First-principles data

Crystal; Symmetry; Theory; Result
rhombohedral Hf3GeC2; R-3m, no. 166; r²SCAN; volume per atom 14.7 Å^3/atom
monoclinic La3O4; C2/m, no. 12; r²SCAN; "mass per unit volume 6.27 g/cm^3; ΔE vs. competing phases 30 meV atom⁻¹; crystal binding energy relative to isolated atoms 6.79 eV per atom"